Simulation summary

Within r2SCAN molecular dynamics, the recoil ejection of GeHSiCl3 from the surface of Si0.5Ge0.5(100)-(2×1), with one H on each dimer atom, then modified (added HCl: 3.3 per nm²) (kick along the outward normal to the group GeHSiCl3 as a whole, which has 1 Ge-Ge and 1 Ge-Si bonds to the surface and whose Ge lies 3.46 Å below the highest atom, 1.22 nm² cell at 0 K, one trajectory after a recoil of 9.963 eV) is found to have a greatest force pulling the GeHSiCl3 back of 3.14 eV/Å, a rise of the GeHSiCl3 at the greatest force of 1.16 Å, an angle of its flight from the normal (as the GeHCl3Si comes clear) of 4 degrees, a kinetic energy of its lateral motion (as the GeHCl3Si comes clear) of 0.01 eV, a kinetic energy of its rotation and vibration (as the GeHCl3Si comes clear) of 0.16 eV and a kinetic energy of the slab (as the GeHCl3Si comes clear) of 0.69 eV.